| formula | symmetry | system | method | remark | result |
|---|---|---|---|---|---|
| trigonal SrAl2Si2 | P-3m1 | r2SCAN structure | LAK | its Fermi surface is small, so slight doping could change this greatly | mean Fermi velocity 2.72 ×10⁵ m/s |
| amorphous InGaZnO4 with a low mass density of 4.75 g cm⁻³ | - | O atom (bonded to 2 In, 1 Ga and 1 Zn; 2.74 Å from the defect) at an O vacancy holding one H (charge +1; as H on metal; the missing O was bonded to 1 In and 3 Zn; nearest metals Zn at 1.9 Å, In at 1.9 Å, Zn at 2.0 Å, Zn at 3.1 Å and Zn at 3.2 Å) | HSE06 on r2SCAN geometries | such values missed their lab check; a learned potential made the glass | quadrupole coupling C_Q of ¹⁷O 3.66 MHz |
| complex of Mo(C2H5)Cl4 with Zn(C2H5)Cl formed when MoCl5 and Zn(C2H5)2 exchange ligands in the gas phase | - | doublet | ωB97X-D3(BJ) | - | Zn-Cl distance (bond that the reaction forms) 2.37 Å; Zn-Cl Mayer bond order (bond that the reaction forms) 0.44 |
| gaseous ZnMe(NMe3) | - | name: methyl(trimethylamine)zinc | ωB97M-V//ωB97X-D3(BJ) | not checked against measurements | adiabatic ionization energy 4.67 eV |
| amorphous Si40O40N18C10H14 cell representing SiOCN with 11 at.% H | - | one Ne atom, at one cell's bottleneck, in a ring of 9 Si, 6 N and 3 O atoms, centred 1.61 Å from the nearest atom of the undisturbed glass, closest contact Ne to H 1.99 Å, at the transition state | r2SCAN+rVV10 | the glass is a bond-switching model | Bader charge of Ne -0.03 e; largest displacement of an atom of the glass 0.47 Å; strain energy of the glass 0.10 eV |
| Ta(HBr)(NH)Br2/ε-TaN(10-11) (N-terminated surface) | - | - | rev-vdW-DF2 | some starts fell apart, so it may be short-lived | Ta-N bond length within the adsorbate 2.04 Å; N-H bond length within the adsorbate 1.03 Å |
| gas-phase dissociative ionization e⁻ + TaCl5(NMe3) → TaCl4(NMe3) + Cl⁺ + 2 e⁻ | - | - | ωB97M-V//ωB97X-D3(BJ) | not checked against measurements | thermochemical threshold energy at 0 K 16.35 eV |
| otherwise unpassivated Si(001)-(2×1) | - | reaction SiH2Cl* → SiHCl* + H* (decomposition of an adsorbed fragment; the group's H moves to a surface Si atom that is bonded to its site, and its Si atom bonds to a surface Si atom that is bonded to its site) at neighbouring atoms of two dimers in one row (Si-SiH2Cl and Si-Cl), 2.36 nm² cell | RPBE//r2SCAN+rVV10 | not checked against measurements; a bare dimer is flat rather than buckled in some state | reaction energy 0.06 eV |
| bond scission in adsorbed NH2N yielding NH2* + N* on the Hf/N termination of HfN(100) | - | - | optB88-vdW//rev-vdW-DF2 | not checked against measurements; the program warned about an electronic state | reaction energy (each species adsorbed separately) -1.15 eV |
| clean (-111) face of HfO2 in the monoclinic phase | - | Zr atom (bonded to 4 Cl, and to 2 O of the surface) of intact adsorbed ZrCl4, coverage 0.76 per nm² | HSE06 ΔSCF on r2SCAN+rVV10 geometries | its lab check passed, but had no case like this; partly dissociated, with a bond stretched by over 18%; its calibration, in a metal, may not carry over; less sure for a transition metal in a compound | core-level Zr 3d5/2 binding energy (from the vacuum level of the adsorbate-free surface, calibrated to one measured line) 187.58 eV |
| amorphous Ga-Zn mixed oxide with a molar Ga-to-Zn ratio of 2:1 | - | O atom (bonded to 2 Ga and 1 Zn; 2.78 Å from the defect) at an O vacancy (charge 0; the missing O was bonded to 2 Ga and 1 Zn; nearest metals Ga at 1.5 Å, Ga at 1.7 Å, Zn at 2.2 Å, Ga at 3.2 Å and Ga at 3.3 Å) | DFT (r2SCAN) | such values missed their lab check; a learned potential made the glass | quadrupole coupling C_Q of ¹⁷O 3.90 MHz; field-gradient asymmetry η 0.58 |
| Ru(0001), with a quarter layer of O in hcp hollows (2×2) | - | C atom (bonded to 3 H and N; C-N 1.46 Å; one of 4 alike) of intact adsorbed ZrCp(NMe2)3, coverage 0.99 per nm² | RPBE ΔSCF on r2SCAN+rVV10 geometries | its lab check passed, but had no case like this | core-level C 1s binding energy (from the Fermi level, calibrated to one measured line) 285.27 eV |